Calculated properties

Within r2SCAN+rVV10, one HCl molecule in organosilicate glass (SiCOH) with two methyl groups to three Si (modelled as Si27C18O45H54) (at one cell's lowest site, centred 2.93 Å from the nearest atom of the undisturbed glass, closest contact H to O 1.85 Å, at rest) (remark: the glass is a bond-switching model) is found to have an overall charge on the molecule by Bader partitioning of -0.03 e, a guest molecule bond length of 1.303 Å, a maximum host-atom displacement of 0.86 Å and a glass strain energy of 0.06 eV.

hydrolytic Si–N scission mediated by aqueous H3PO4 in a Si(NH2)2(OH)-NH2 cluster representing silicon nitride (explicit solvation by 3 further H2O, 1 mol/L etchant, second pathway other than the lowest identified, proceeding associatively) was studied in ωB97M-V/C-PCM//B3LYP-D4 (remark: this method missed its lab check; ωB97M-V's Si-N barriers are far below those from measured etch rates), where its Gibbs free energy barrier at 25 °C (largest rise from the reactants or any preceding minimum) equals 36.2 kJ/mol.

Within r2SCAN+rVV10, trimethylindium adsorbed on a full inhibitor layer of butanethiol (bound by BuSH → C4H9S* + ½ H2; 5.9 per nm²) on clean Mo(110) (1.54 nm² periodic slab model) is found to have a shortest In–H distance between the molecule and an inhibitor (In in the molecule, H in the inhibitor) of 2.61 Å, an elevation of the precursor's In above the highest non-hydrogen atom of the undisturbed layer of 2.7 Å and an adsorbate net charge from Bader analysis of 0.00 e.

Within r2SCAN + T-matrix and Boltzmann transport, a S_C center in C (Fd-3m, no. 227) (q = +2, no scattering by free electrons or holes) (remark: this method missed its lab check on dopants that give free carriers) is found to have a defect density threshold for 10% suppression of κph at T = 300 K of 3.1e+18 per cm³ and a defect density threshold for 50% suppression of κph at T = 300 K of 5.7e+19 per cm³.

Within scalar-relativistic CCSD(T), an isolated Al⁰–Ti⁰ atom pair (lowest electronic state found, relative to the separated-atom limit) (remark: not checked against measurements) is found to have an interaction potential at an internuclear distance of 1.2 Å of 29.62 eV, an interaction potential at an internuclear distance of 1.3 Å of 19.49 eV, an interaction potential at an internuclear distance of 1.4 Å of 13.06 eV, an interaction potential at an internuclear distance of 1.5 Å of 8.686 eV, an interaction potential at an internuclear distance of 1.6 Å of 5.852 eV and an interaction potential at an internuclear distance of 1.8 Å of 2.450 eV.

A Ti_In center in cubic InAs (F-43m, no. 216) (q = +1, no scattering by free electrons or holes) was studied in HSE06 (partly with r2SCAN force constants) + T-matrix and Boltzmann transport (remark: the same calculation in r2SCAN missed its lab check on dopants that give free carriers; the defect's scattering is probably a little low), where its defect density threshold for 10% suppression of κph at T = 300 K equals 1.5e+19 per cm³ and its defect density threshold for 50% suppression of κph at T = 300 K equals 2.1e+20 per cm³.

Within r2SCAN, monoclinic (P21/c) ZrO2 with Ti on 6.25% of the cation sites (clamped to the polar phase's (001) plane at +3% biaxial strain, in its own lowest orientation, one quasi-random Zr30Ti2O64 cell) (remark: not checked against measurements) is found to have a theoretical band gap (counting any defect levels) of 3.53 eV.

Nb-doped polar orthorhombic (Pca2_1) ZrO2 with Nb on 12.5% of the cation sites and compensating vacancies on 3.12% of the cation sites (at zero stress, single quasirandom Zr27Nb4O64 supercell without domain walls, tensor axes: 1 long axis, 3 along P (P = 0 in fluorite)) was studied in LDA (remark: not checked against measurements), where its elastic constant C11 equals 367 GPa, its elastic constant C22 equals 356 GPa, its elastic constant C33 equals 340 GPa, its elastic constant C23 equals 121 GPa, its elastic constant C13 equals 113 GPa and its elastic constant C12 equals 150 GPa.

An I_C center in zinc blende SiC ([defect] = 1×10²⁰ cm⁻³, q = +3, ignoring scattering from mobile carriers) was studied in r2SCAN + T-matrix and Boltzmann transport (remark: this method missed its lab check on dopants that give free carriers; the defect's scattering is probably a little low; may not be converged in the phonon mesh), where its lattice thermal conductivity at 300 K with defect scattering from force-constant changes only equals 297 W/m·K.

Within scalar-relativistic MP2, an isolated He⁰–Ar⁰ atom pair (lowest electronic state found, relative to the separated-atom limit) (remark: the same calculation in r2SCAN missed its lab check on noble gases' repulsion below 80 eV) is found to have an interaction potential at an internuclear distance of 0.05 Å of 7409.5 eV, an interaction potential at an internuclear distance of 0.07 Å of 4743.2 eV, an interaction potential at an internuclear distance of 0.1 Å of 2836.3 eV, an interaction potential at an internuclear distance of 0.125 Å of 2006.2 eV, an interaction potential at an internuclear distance of 0.15 Å of 1492.6 eV and an interaction potential at an internuclear distance of 0.2 Å of 921.1 eV.

Within HSE06 on r2SCAN geometries, an O atom (bonded to 4 Ga; to 3 Ga without the defect; 2.70 Å from the defect) at an O vacancy (charge 0; the missing O was bonded to 3 Ga; nearest metals Ga at 1.2 Å, Ga at 1.9 Å, Ga at 2.5 Å, Ga at 3.3 Å and Ga at 3.4 Å) in Ga2O3 in the amorphous phase (remark: such values missed their lab check; a learned potential made the glass; includes a lasting rearrangement of the glass) is found to have a ¹⁷O NMR quadrupolar coupling parameter C_Q of -3.07 MHz.

The reaction Si-CH3 + H2S → Si-SH + CH4 of one molecule with one Si-CH3 bond in hydrogenated amorphous silicon carbonitride (a-SiCN:H, 39 at.% H, Si36N22C28H54 cell) (attack at the Si of one SiN1C3 unit, 1.87 Å bond picked for low saddle-point energy, leaving C attached to 3 H and 1 Si at 111°, 111° and 112° to this bond) was studied in r2SCAN on r2SCAN+rVV10 geometries (remark: the same calculation in r2SCAN+rVV10 missed its lab check on reaction energies; the glass is a bond-switching model), where its reaction energy ΔE (from the isolated molecule and bare glass, byproduct released as gas, negative if favorable) equals -0.84 eV.

an unsupported 8-cation-layer (011) slab cleaved from ferroelectric o-HfO2 (Pca21) (top and bottom surfaces each with 3 NH replacing oxygen per 37 Å² cell, polar direction c) was studied in r2SCAN on r2SCAN+rVV10 geometries (remark: not checked against measurements; sensitive to the arrangement of H), where its E_vac at the face with positive polarisation charge referenced to E_vac at the face with negative polarisation charge equals -1.31 eV.

The reaction [C5H4N]* + HfCl4 → Cl* + [C5H4N]HfCl3* at a full inhibitor layer of pyridine (bound by pyridine → C5H4N* + H*; 3.8 per nm²), less one molecule per cell, on bare C54 TiSi2(001) surface (supercell area 1.57 nm², p_gas = 10 Pa) was studied in transition-state theory on r2SCAN+rVV10 (remark: not checked against measurements; from a constrained structure, not a true saddle; the slab has a lower form; the top may be a constrained point on the way into the layer; with estimated vibrations), where its log10(ν / s⁻¹) of the reaction out of the adsorbed state at 250 °C equals 13.1 and its base-10 logarithm of the unimolecular rate constant from the adsorbed state in s⁻¹ at 250 °C equals 3.2.

NH3 adsorbed on Si(100)-(2×1), with one NH2 and one H on each dimer, and every NH2 on the same side of the row (coverage 0.85 per nm², intact) was studied in r2SCAN+rVV10, where its net Bader charge of the adsorbate equals 0.01 e and its change in vacuum level on adsorption equals -0.13 eV.

A Zn atom (bonded to 4 O; 3.67 Å from the defect) at an O vacancy (charge +2; the missing O was bonded to 3 In; nearest metals In at 2.3 Å, In at 2.4 Å, In at 3.0 Å, Ga at 3.5 Å and In at 3.6 Å) in low-density amorphous InGaZnO4 (5.53 g/cm³) was studied in LAK on r2SCAN geometries (remark: such values missed their lab check; a learned potential made the glass; includes a lasting rearrangement of the glass), where its ⁶⁷Zn quadrupole coupling C_Q (eQV_zz/h) equals -29.8 MHz.

the gas-phase dissociation Rh(allyl)(CO)⁻ → Rh(CO) + allyl⁻ was studied in ωB97M-V//ωB97X-D3(BJ) (remark: not checked against measurements; unsure, as CCSD(T) disagrees), where its dissociation energy D_0 equals 3.01 eV.

Within transition-state theory on rev-vdW-DF2//r2SCAN+rVV10, the etch step *Ru + *Br → RuBr(g) (the Ru is an adatom, and takes Br from the terrace) on Ru(0001) with 1.0×10¹⁴ Br/cm² on its terrace (in-plane supercell area: 1.01 nm2) (remark: not checked against measurements; a structure isn't fully relaxed; the products lie above the transition state) is found to have a log10[k(25 °C)/s⁻¹] for crossing the barrier of 5.7, a log10[k(250 °C)/s⁻¹] for crossing the barrier of 8.8 and a log10[k(600 °C)/s⁻¹] for crossing the barrier of 10.4.

Within ωB97M-V//ωB97X-D3(BJ) (ωB97X-V for some structures), the gas-phase abstraction Ni(tmeda)Cl2 + SiH3 → Ni(tmeda)Cl + SiH3Cl (tmeda: tetramethylethylenediamine) is found to have an Eckart κ(T) for the highest transition state at T = 100 °C of 1, an Eckart κ(T) for the highest transition state at T = 200 °C of 1, an Eckart κ(T) for the highest transition state at T = 300 °C of 1 and an Eckart κ(T) for the highest transition state at T = 400 °C of 1.

Within r2SCAN+rVV10, an unsupported 5-cation-layer (111) slab cleaved from ferroelectric o-Hf0.5Zr0.5O2 (Pca21) (polar axis along c, alternating Hf and Zr planes, 1 H2O adsorbed on each surface and 1 H⁺ transferred from the positive to the negative surface per 45 Å² cell) (remark: not checked against measurements) is found to have a percentage change from bulk in the separation of cation layers 1 and 2 (labelled from the positively polarised face) of 0.4 %, a percentage change from bulk in the separation of cation layers 2 and 3 (labelled from the positively polarised face) of -0.3 %, a percentage change from bulk in the separation of cation layers 3 and 4 (labelled from the positively polarised face) of -0.1 % and a percentage change from bulk in the separation of cation layers 4 and 5 (labelled from the positively polarised face) of -0.2 %.

Within PBE0-D3(BJ)//ωB97X-D3(BJ), the gas-phase dissociation SiMe2(NHtBu) → SiMe2 + NHtBu (remark: not checked against measurements) is found to have a D_0 of 3.26 eV.

Within HSE06 ΔSCF on r2SCAN geometries, a Ga atom (neighbours O at 1.87, 1.90, 1.92 and 2.02 Å; H at 1.67 Å; nearest metal Zn at 2.92 Å; 1.68 Å from the defect) at an O vacancy holding one H (charge +1; as H on metal; the missing O was bonded to 3 In and 1 Ga; nearest metals Ga at 1.7 Å, In at 2.3 Å, In at 2.6 Å, In at 2.7 Å and In at 3.3 Å) in amorphous mixed oxide of indium, gallium and zinc in the atomic proportions 3:1:1 (remark: not checked against measurements; a learned potential made the glass; without the cell's charged background, about 0.2 eV higher per unit of positive charge) is found to have a core-electron binding energy shift ΔCEBE of Ga 2p from the Ga mean in the defect-free film of -0.07 eV.

Within r2SCAN+rVV10//rev-vdW-DF2, the reaction CN* → C* + N* on Cu(111) (remark: not checked against measurements) is found to have a surface reaction energy ΔE, each adsorbate in its own cell of 3.15 eV.

Within a collision-limit estimate on r2SCAN-D4//PBE0-D3(BJ), the gas-phase reaction BF2(OH) → BF(OH) + F (remark: not checked against measurements) is found to have an upper bound on log10(k∞/s⁻¹) at 200 °C of -58.4, an upper bound on log10(k∞/s⁻¹) at 300 °C of -45.2 and an upper bound on log10(k∞/s⁻¹) at 400 °C of -35.9.